CoSnO2 (cobalt tin oxide) in P63/mmc, lattice fixed to that of CrSnO2 / LDA+SOC / electronic density of states near the Fermi level (within about 0.2 eV): 0.263 states/eV per atom
Na3Ag3Sb2 (sodium silver antimonide) in R-3m / PET-OMat-S (machine-learned potential) / lowest optical phonon frequency at Γ (imaginary shown as negative): 34.95 cm⁻¹